First-principles data

hexagonal Ba₅Nb₂O₉ in P6₃/mmc by HSE → calculated bandgap energy 0.64 eV
cubic Zr₄CN₃ in Pm-3m, (100) slab by r²SCAN → surface energy γ 1.58 J/m2
trigonal NbBe₂C₂ in P-3m1 by r²SCAN → calculated density 5.20 g/cm³, energy relative to competing phases 67 meV atom⁻¹, cohesive energy 6.21 eV per atom, electronic density of states at the Fermi level N(E_F) 0.21 per eV per atom
monoclinic Rb₃TlZn₆O₈ in P2₁, temperature: 300 by Boltzmann equation in PET-MAD, on a structure that the potential relaxed and DFT didn't → MLIP-BTE fraction of phonon thermal conductivity arising from intermode tunneling at 300 K 32.46 %, fractional four-phonon scattering rate Γ_4/Γ_tot of heat-carrying phonons at 300 K from the Boltzmann transport equation (BTE) using an ML interatomic potential 8.4 %, cutoff MFP giving half of the total lattice thermal conductivity at 300 K by the BTE with a machine-learned force field 8.5 nm, phonon thermal conductivity along a at 300 K from the BTE with MLIP force constants 0.94 W/m·K, κ_L along b at 300 K (BTE, MLIP) 1.03 W/m·K, κ_ph ∥ c (300 K, BTE, ML potential) 1.40 W/m·K
tetragonal Y₂Bi₄O₈Te in P4/mmm by r²SCAN → bulk modulus K 62 GPa
hexagonal Mg₂HfB₆ in P6/mmm by phonons alone in r2SCAN, at 300 K → r2SCAN electron mean free path at 300 K 21.4 nm
trigonal LiSc₃Zr₄Tc₁₆ in P3m1 by r²SCAN → modulus of rigidity 34 GPa, modulus of elasticity in tension 96 GPa
Hg3MoO6 in Ia-3 by r2SCAN+U → calculated bandgap energy 1.66 eV